Computed values

- Sr-doped wurtzite Zn0.67Mg0.33O with Sr on 4.17% of cation sites, fully relaxed Zn30Mg16Sr2O48 supercell, one special quasi-random structure: r2SCAN (remark: not checked against measurements) low-frequency dielectric constant for E ⊥ c, clamped cell 7.45, static relative permittivity εr along c at constant strain 8.56
- AlN (wurtzite), Ca content 16.7% and Zr content 16.7% of cation sites, (0001) layer biaxially strained by -1%, one Al32Ca8Zr8N48 quasirandom cell, no configurational averaging: PBEsol (remark: not checked against measurements) low-frequency dielectric constant for E ⊥ c, clamped cell 10.80, static relative permittivity εr along c at constant strain 13.60
- wurtzite AlN with Y on 8.33% of the cation sites, (0001) film at -3% biaxial strain, one quasi-random Al44Y4N48 cell: LDA (remark: not checked against measurements) low-frequency dielectric constant for E ⊥ c, clamped cell 8.50, static relative permittivity εr along c at constant strain 9.97
- Nd-doped wurtzite AlN with Nd on 4.17% of cation sites, fully relaxed Al46Nd2N48 supercell, one special quasi-random structure: r2SCAN+rVV10 low-frequency dielectric constant for E ⊥ c, clamped cell 8.36, static relative permittivity εr along c at constant strain 9.88
- Mg-doped wurtzite ZnO with Mg on 16.7% of cation sites, (0001) layer biaxially strained by +2%, one Zn40Mg8O48 quasirandom cell, no configurational averaging: PBEsol (remark: not checked against measurements) low-frequency dielectric constant for E ⊥ c, clamped cell 9.23, static relative permittivity εr along c at constant strain 10.43
- La-doped wurtzite Al0.67Sc0.33N with La on 16.7% of cation sites, (0001) layer biaxially strained by +2%, one Al24Sc16La8N48 quasirandom cell, no configurational averaging: LDA (remark: not checked against measurements) low-frequency dielectric constant for E ⊥ c, clamped cell 14.01, static relative permittivity εr along c at constant strain 18.73
- Y-doped wurtzite Al0.83Sc0.17N with Y on 4.17% of cation sites, fully relaxed Al38Sc8Y2N48 supercell, one special quasi-random structure: HSE06 low-frequency dielectric constant for E ⊥ c, clamped cell 8.83, static relative permittivity εr along c at constant strain 11.18
- Lu-doped wurtzite Al0.67Sc0.33N with Lu on 16.7% of cation sites, fully relaxed Al24Sc16Lu8N48 supercell, one special quasi-random structure: HSE06 low-frequency dielectric constant for E ⊥ c, clamped cell 9.88, static relative permittivity εr along c at constant strain 15.18
- wurtzite AlN with Gd on 8.33% of the cation sites, (0001) film at +1% biaxial strain, one quasi-random Al44Gd4N48 cell: r2SCAN (remark: not checked against measurements) low-frequency dielectric constant for E ⊥ c, clamped cell 8.77, static relative permittivity εr along c at constant strain 10.58
- AlN (wurtzite), Ca content 25% and Hf content 25% of cation sites, fully relaxed Al24Ca12Hf12N48 supercell, one special quasi-random structure: r2SCAN+rVV10 low-frequency dielectric constant for E ⊥ c, clamped cell 10.41, static relative permittivity εr along c at constant strain 14.22
- wurtzite AlN with Mg on 12.5% of the cation sites and Ge on 12.5% of the cation sites, stress-free, one quasi-random Al36Mg6Ge6N48 cell: r2SCAN low-frequency dielectric constant for E ⊥ c, clamped cell 8.18, static relative permittivity εr along c at constant strain 9.48
- La-doped wurtzite Al0.67Sc0.33N with La on 2.08% of cation sites, fully relaxed Al31Sc16LaN48 supercell, one special quasi-random structure: LDA low-frequency dielectric constant for E ⊥ c, clamped cell 10.30, static relative permittivity εr along c at constant strain 14.32
- oxygen-deficient wurtzite Zn0.67Mg0.33O (4.17% of O sites vacant, no charge compensation), fully relaxed Zn32Mg16O46 supercell, one special quasi-random structure: LDA (remark: not checked against measurements) low-frequency dielectric constant for E ⊥ c, clamped cell 8.06, static relative permittivity εr along c at constant strain 9.03
- Mg-doped wurtzite ZnO with Mg on 50% of cation sites, (0001) layer biaxially strained by -1%, one Zn24Mg24O48 quasirandom cell, no configurational averaging: r2SCAN+rVV10 (remark: not checked against measurements) low-frequency dielectric constant for E ⊥ c, clamped cell 6.60, static relative permittivity εr along c at constant strain 7.48
- wurtzite AlN with Lu on 16.7% of the cation sites, (0001) film at 0% biaxial strain, one quasi-random Al40Lu8N48 cell: LDA (remark: not checked against measurements) low-frequency dielectric constant for E ⊥ c, clamped cell 8.92, static relative permittivity εr along c at constant strain 11.11
- wurtzite Ga0.75Sc0.25N with La on 8.33% of the cation sites, stress-free, one quasi-random Ga32Sc12La4N48 cell: PBEsol (remark: not checked against measurements) low-frequency dielectric constant for E ⊥ c, clamped cell 12.62, static relative permittivity εr along c at constant strain 16.09
- Ga-doped wurtzite Al0.83Sc0.17N with Ga on 50% of cation sites, fully relaxed Ga24Al16Sc8N48 supercell, one special quasi-random structure: r2SCAN low-frequency dielectric constant for E ⊥ c, clamped cell 9.57, static relative permittivity εr along c at constant strain 11.28
- wurtzite AlN with Be on 12.5% of the cation sites and Zr on 12.5% of the cation sites, stress-free, one quasi-random Al36Be6Zr6N48 cell: HSE06 (remark: linear only in small fields) low-frequency dielectric constant for E ⊥ c, clamped cell 9.67, static relative permittivity εr along c at constant strain 15.93
- hexagonal wurtzite Zn0.67Mg0.33O with 8.33% anion-site Se doping, fully relaxed Zn32Mg16O44Se4 supercell, one special quasi-random structure: LDA (remark: not checked against measurements) low-frequency dielectric constant for E ⊥ c, clamped cell 8.29, static relative permittivity εr along c at constant strain 9.57
- Lu-doped wurtzite GaN with Lu on 16.7% of cation sites, (0001) layer biaxially strained by -2%, one Ga40Lu8N48 quasirandom cell, no configurational averaging: r2SCAN (remark: not checked against measurements) low-frequency dielectric constant for E ⊥ c, clamped cell 9.72, static relative permittivity εr along c at constant strain 11.21
- AlN (wurtzite), Mg content 25% and Ta content 12.5% of cation sites, (0001) layer biaxially strained by 0%, one Al30Mg12Ta6N48 quasirandom cell, no configurational averaging: LDA (remark: not checked against measurements) low-frequency dielectric constant for E ⊥ c, clamped cell 9.27, static relative permittivity εr along c at constant strain 11.97
- wurtzite GaN with Zn on 4.17% of the cation sites and Zr on 4.17% of the cation sites, stress-free, one quasi-random Ga44Zn2Zr2N48 cell: LDA (remark: not checked against measurements) low-frequency dielectric constant for E ⊥ c, clamped cell 10.14, static relative permittivity εr along c at constant strain 11.44
- wurtzite ZnO with Mg on 66.7% of the cation sites, (0001) film at +1% biaxial strain, one quasi-random Mg32Zn16O48 cell: r2SCAN (remark: not checked against measurements) low-frequency dielectric constant for E ⊥ c, clamped cell 6.31, static relative permittivity εr along c at constant strain 7.77
- ZnO (wurtzite), Na content 4.17% and Y content 4.17% of cation sites, fully relaxed Zn44Na2Y2O48 supercell, one special quasi-random structure: LDA (remark: not checked against measurements) low-frequency dielectric constant for E ⊥ c, clamped cell 9.16, static relative permittivity εr along c at constant strain 10.54
- B-doped wurtzite GaN with B on 4.17% of cation sites, (0001) layer biaxially strained by -1%, one Ga46B2N48 quasirandom cell, no configurational averaging: PBEsol (remark: not checked against measurements) low-frequency dielectric constant for E ⊥ c, clamped cell 9.90, static relative permittivity εr along c at constant strain 11.13
- Gd-doped wurtzite AlN with Gd on 41.7% of cation sites, fully relaxed Al28Gd20N48 supercell, one special quasi-random structure: r2SCAN+rVV10 low-frequency dielectric constant for E ⊥ c, clamped cell 11.68, static relative permittivity εr along c at constant strain 14.21
- In-doped wurtzite Al0.67Sc0.33N with In on 8.33% of cation sites, fully relaxed Al28Sc16In4N48 supercell, one special quasi-random structure: r2SCAN low-frequency dielectric constant for E ⊥ c, clamped cell 9.76, static relative permittivity εr along c at constant strain 12.99
- wurtzite AlN, stress-free: PBEsol low-frequency dielectric constant for E ⊥ c, clamped cell 8.24, static relative permittivity εr along c at constant strain 9.79
- AlN (wurtzite), Zn content 25% and Sn content 25% of cation sites, fully relaxed Al24Zn12Sn12N48 supercell, one special quasi-random structure: LDA low-frequency dielectric constant for E ⊥ c, clamped cell 10.77, static relative permittivity εr along c at constant strain 12.31
- AlN (wurtzite), Mg content 16.7% and V content 8.33% of cation sites, fully relaxed Al36Mg8V4N48 supercell, one special quasi-random structure: PBEsol low-frequency dielectric constant for E ⊥ c, clamped cell 9.91, static relative permittivity εr along c at constant strain 11.90
- Sc-doped wurtzite GaN with Sc on 50% of cation sites, (0001) layer biaxially strained by -1%, one Ga24Sc24N48 quasirandom cell, no configurational averaging: r2SCAN+rVV10 (remark: not checked against measurements) low-frequency dielectric constant for E ⊥ c, clamped cell 10.92, static relative permittivity εr along c at constant strain 14.41
- wurtzite Zn0.67Mg0.33O with Li on 8.33% of the cation sites and compensating vacancies on 4.17% of the O sites, stress-free, one quasi-random Zn28Mg16Li4O46 cell: HSE06 (remark: not checked against measurements) low-frequency dielectric constant for E ⊥ c, clamped cell 6.81, static relative permittivity εr along c at constant strain 7.94